Computed values

When the band of the bend of CH bonded to two C and Hf (the 5th highest in wavenumber of 5 such; 3 modes per cell) at the reacting site after the step O-Hf(C5H5)(NMe2)(OH)* + H2O → O-Hf(C5H5)(OH)2* + HNMe2 (earlier: HfCp(NMe2)3 binds at O-H and loses NMe2 as HNMe2, then H2O replaces the grafted group's NMe2 with OH, releasing HNMe2) on Q³ α-cristobalite SiO2(101) surface (4.9 SiOH nm⁻²) (1.6 nm² cell) is calculated with r2SCAN+rVV10 (remark: such values missed their lab check in r2SCAN+rVV10; the product may have lower forms), the mean harmonic wavenumber weighted by IR intensity is 820 1/cm and the harmonic vibrational frequency upon H-to-D isotopic substitution is 631 1/cm.

When the band of the O-H stretch of OH bonded to Ga (one mode per cell) at the reacting site before the step O-H* + SiMe3(NMe2) → O-SiMe3* + HNMe2 on amorphous InGaZnO4 slab bearing 6.9 OH per square nanometer of surface (1.2 nm² cell) is calculated with rev-vdW-DF2 (remark: such values missed their lab check in r2SCAN+rVV10; one small patch, and a learned potential made the glass), the harm. freq. is 3670 1/cm.